Computed values

wurtzite AlN [P63mc], Hg on Al's site, charge +1, spin 1, about Cs symmetry, nucleus: Al with 4 N at 1.88 to 1.90 Å, 1.9 Å from the atom with the most spin, mean of 2 alike by PBEsol on HSE06 geometries (remark: the isotropic part lacks core polarization) -> a_iso(²⁷Al) -6.96 MHz, ²⁷Al anisotropic hyperfine constant b (A∥ = a + 2b) 0.31 MHz
α-aluminum(III) oxide, interstitial Mo atom, charge +1, spin 1/2, about Ci symmetry, nucleus: Al with 6 O at 1.84 to 1.98 Å, 3.69 Å from the atom with the most spin, mean of 2 alike by DD-PBE0 on HSE06 geometries (remark: the isotropic part lacks core polarization) -> a_iso(²⁷Al) 2.86 MHz, ²⁷Al anisotropic hyperfine constant b (A∥ = a + 2b) 0.54 MHz